Ca4Mn4Sn3Ge (I4mm) was studied in HSE06 (remark: not the ground state; doubtful), where its cell volume per atom equals 25.6 Å^3/atom.

InAlGa2P4 (Pmm2) was studied in r2SCAN+D4, where its static dielectric constant ε_0 equals 11.2.

Within PET-MAD-S 1.6 (machine-learned potential), ZnMoS4 (P2/c) (remark: without LO-TO splitting) is found to have a highest-frequency Γ mode without LO–TO splitting of 452 cm-1.

Within r2SCAN, AgAlS2 (silver thioaluminate) (R-3m) (uniaxial strain ε = -3.6% along [1-100]) is found to have an elastic strain energy of 7.944 meV atom⁻¹ and a uniaxial stress σ (positive in tension) of -3.439 GPa.